Simulation summary

HSE06 gives InCrO$_3$ (Pna2$_1$) (spin-polarized, FM) a computed band gap E$_g$ of 3.0 eV.

PBEsol predicts that BaPbTi$_2$O$_6$ (P4/mmm) has a computed band gap E$_g$ of 1.9 eV.

PBE+D3(BJ) predicts that LuAlO$_3$ (R3c) has a computed band gap E$_g$ of 5.0 eV.

HSE06 predicts that InAl$_2$GaO$_6$ (R3) (under biaxial strain of +1% in the (0001) plane) has a computed band gap E$_g$ of 4.4 eV.